Simulation summary

With r2SCAN, we obtain for Pd4PtSb2 in P4/mmm a L* of 81, a colour parameter a* of 2, a b* value of 3 and a colour coordinate C* (CIELAB) of 3.
With r2SCAN, we obtain for PbCu2(SeO3)2Br2 in Cmcm an electron effective mass along a of 1.1 mₑ, a m_e*[010] of 6.5 mₑ and an electron m* (∥ c) of 15 mₑ.
With r²SCAN+rVV10, we obtain for the barium strontium antimonide Ba₂SrSb₂ in #14 an electron DOS effective mass of 1.3 mₑ, a 300 K effective density of conduction-band states N_C of 3.8e+19 cm⁻³, a spacing of the two lowest CBs of 0.00 eV, a valence-band hole effective mass of 1.9 mₑ, a density of states effective mass of holes of 2.2 mₑ and a N_V (300 K) of 8.4e+19 cm⁻³.
Calculations on CsCaHgBr5 in C2/c with r²SCAN+rVV10 yield a distance between the nearest mercury and bromine atoms of 2.63 Å, a distance between the nearest calcium and bromine atoms of 2.77 Å and a distance between the nearest cesium and bromine atoms of 3.51 Å.
With r2SCAN, we obtain for Pd9Au2Zn in P4/mmm a σ_abs/V for a small spherical nanoparticle in water at λ = 400–700 nm of 19 μm²/μm³ and a σ_abs/V for a small spherical nanoparticle in water at λ = 700–1350 nm of 3.9 μm²/μm³.
With r2SCAN, we obtain for the sodium hafnium tungsten oxide Na₂HfWO₆ in #148 a calculated smallest same-k valence-to-conduction gap with SOC of 2.82 eV.
With r2SCAN, we obtain for the barium calcium tantalum oxide Ba₅Ca₂Ta₃O₁₅ in #87 a total magnetic moment per atom of 0.0 Bohr magnetons per atom.
With r2SCAN, we obtain for the barium gold tin antimonide Ba₂Au₃Sn₄Sb in #115 a V_zz at the Ba nucleus of -2.90 ×10²¹ V/m², a (V_xx − V_yy)/V_zz at the Ba site of 0.27, a Ba NQCC (absolute value) of 16.6 MHz, a highest Ba NQR frequency of 8.38 MHz, a V_zz at the Sb nucleus of -19.5 ×10²¹ V/m² and a (V_xx − V_yy)/V_zz at the Sb site of 0.00.
With r2SCAN, we obtain for Ba3Sr2Pd2 in C2/m a V/N of 42 Å³ per atom.
With r2SCAN, we obtain for Y₂Zn₁₆Al intermetallic in #160 a real relative permittivity (n² − k²) at 633 nm of 3.0 and an imaginary part of the dielectric function at 633 nm of 35.
Calculations on Zr5TaRu6 in Immm with r2SCAN yield a V/N of 17 Å³ per atom.
Calculations on the lanthanum nickel tin germanide LaNi₂SnGe in #129 with r2SCAN yield a partial DOS of La 5d states at E_F per eV and La atom of 0.71, a partial DOS of La 4f states at E_F per eV and La atom of 0.085, a partial DOS of Ni 3d states at E_F per eV and Ni atom of 0.65, a partial DOS of Sn 5s states at E_F per eV and Sn atom of 0.028, a partial DOS of Sn 5p states at E_F per eV and Sn atom of 0.26 and a partial DOS of Ge 4s states at E_F per eV and Ge atom of 0.027.
Calculations on Ba3PaRu2O9 in P-3m1 with r2SCAN yield a magnitude of m_s(Ru) with SOC of 0.87 Bohr magnetons and a spin contribution to the total magnetic moment with SOC of 2.99 μB per formula unit.
With r²SCAN+rVV10, we obtain for C13H18O2S5 in C2/c a Bader partial charge averaged over C sites of 0.04 e, a Bader partial charge averaged over H sites of 0.03 e, a Bader partial charge averaged over O sites of -1.20 e and a Bader partial charge averaged over S sites of 0.27 e.
With r2SCAN, we obtain for the sodium thallium ruthenium oxide Na₃Tl₂RuO₆ in #12 a ρλ along the worst axis of 237 ×10⁻¹⁶ Ω m² and a spin polarization of the current of -70 %.
Calculations on the lanthanum silver telluride La₂AgTe₄ in #11 with r²SCAN+rVV10 yield a distance between the nearest silver and tellurium atoms of 2.69 Å and a distance between the nearest lanthanum and tellurium atoms of 3.17 Å.